| Compound | Symmetry | Case | Theory | Result |
|---|---|---|---|---|
| CoCuAl2 | Cmme | - | PBEsol+DMFT | highest long-lived on-site d-electron moment in the paramagnetic (PM) phase 0.040 Bohr magnetons; instantaneous d-shell moment (maximum over sites) 1.326 Bohr magnetons; quasiparticle mass enhancement 1/Z 1.218 |
| Heusler Co2MnGa | Fm-3m | - | PBEsol+DMFT | highest long-lived on-site d-electron moment in the paramagnetic (PM) phase 3.290 Bohr magnetons; instantaneous d-shell moment (maximum over sites) 3.503 Bohr magnetons |
| FeCo5Te6 | R-3 | - | PBEsol+DMFT | highest long-lived on-site d-electron moment in the paramagnetic (PM) phase 0.693 Bohr magnetons; instantaneous d-shell moment (maximum over sites) 1.798 Bohr magnetons; quasiparticle mass enhancement 1/Z 1.673 |
| NbSe2 | C2/m | - | PBEsol+DMFT | highest long-lived on-site d-electron moment in the paramagnetic (PM) phase 0.168 Bohr magnetons; instantaneous d-shell moment (maximum over sites) 1.708 Bohr magnetons; quasiparticle mass enhancement 1/Z 1.125 |
| LaCoRh | Imma | in the unit cell of LaIrRh | PBEsol+DMFT | highest long-lived on-site d-electron moment in the paramagnetic (PM) phase 0.782 Bohr magnetons; instantaneous d-shell moment (maximum over sites) 1.639 Bohr magnetons; quasiparticle mass enhancement 1/Z 2.037 |
| gamma′-Ni3Al | Pm-3m | +3.6% biaxial strain in the (110) plane, other dimensions held | PBEsol+DMFT | highest long-lived on-site d-electron moment in the paramagnetic (PM) phase 0.181 Bohr magnetons; instantaneous d-shell moment (maximum over sites) 1.012 Bohr magnetons; quasiparticle mass enhancement 1/Z 1.772 |
| ZrNbAlGa3 | R3m | - | PBEsol+DMFT | highest long-lived on-site d-electron moment in the paramagnetic (PM) phase 0.091 Bohr magnetons; instantaneous d-shell moment (maximum over sites) 1.737 Bohr magnetons; quasiparticle mass enhancement 1/Z 1.042 |
| MoSbAs | Cmc2_1 | - | PBEsol+DMFT | highest long-lived on-site d-electron moment in the paramagnetic (PM) phase 0.098 Bohr magnetons; instantaneous d-shell moment (maximum over sites) 1.747 Bohr magnetons; quasiparticle mass enhancement 1/Z 1.108 |